| Compound | System | Theory | Remark | Result |
|---|---|---|---|---|
| uncovered (111) face of platinum | O atom (in C5O5W; bonded to C; O-C 1.13 Å) of the adsorbed product of the step W(CO)6 → W(CO)5* + CO*, adsorbate coverage of 0.94 per nm² | r2SCAN+rVV10 | the program warned about the relaxation's electronic state; the product may have lower forms | height h above the top non-H atom of the adsorbate-free slab 5.2 Å |
| PH3 adsorbed at the bare (001) face of monoclinic ZrO2 | intact molecule, surface coverage 0.93 nm^-2 | HSE06-D3//r2SCAN+rVV10 | not checked against measurements; the surface is metastable, as it has a lower form | adsorption energy E_ads (negative = exothermic) -0.96 eV |